First-principles data

Formula, Case, Theory, Remark, Lower bound on the orders of magnitude by which uptake is faster on Ru(0001) than on Ta2O5 at 250 °C, "Upper bound of log_10(r_Ru(0001)/r_Ta2O5), r = uptake rate, at 250 °C"
clean Ru(0001) vs. amorphous Ta2O5 with 4.7 OH/nm², "initial uptake of tricarbonyl(trimethylenemethane)ruthenium after the inhibitor trimethoxy(propyl)silane (100 Pa; a full layer wherever it stays), precursor pressure of 10 Pa", transition-state theory on rev-vdW-DF2//r2SCAN+rVV10 (no better than guessing on published processes), "this method missed its lab check on sticking probabilities; first steps on ideal surfaces, not a film's selectivity; one patch of a glass that a learned potential made; the limits are for a further step that takes 1 s or no time; the slab has a lower form; this approach missed its lab check on selectivity; uptake on Ru(0001) may be too high; uptake on Ta2O5 may be too high", 5.1, 6.7